Calculated properties

When tetragonal BaO<sub>2</sub> (space group I4/mmm, No. 139) is calculated with HSE, the theoretical widest gap near the Fermi level is 3.721 eV and the theoretical gap between filled and empty levels is 3.721 eV.
When a B<sub>Li</sub> center in ferroelectric LiTaO<sub>3</sub> (on 1 of 8 sublattice sites) is calculated with vdW-DF3-opt2, the theoretical widest gap near the Fermi level is 3.539 eV and the theoretical gap between filled and empty levels is 0.000 eV. Experiment gives undoped LiTaO3 (R3c) a band gap of 4.7 eV.
We ran HSE on a Vac<sub>In</sub> (q = 0) center (4-fold site) in indium tin oxide (In<sub>4</sub>SnO<sub>8</sub>) (space group C2/m, No. 12) (26 atoms/cell) (remark: doubtful) and found that its theoretical widest gap near the Fermi level is 1.867 eV.
We ran GGA-PBEsol on a S<sub>Hg</sub> (q = 0) center (site 1 of 3) in mercury zinc sulfide (HgZnS<sub>2</sub>) (space group Pm, No. 6) (24 atoms/cell) and found that its theoretical widest gap near the Fermi level is 0.666 eV and its theoretical gap between filled and empty levels is 0.666 eV.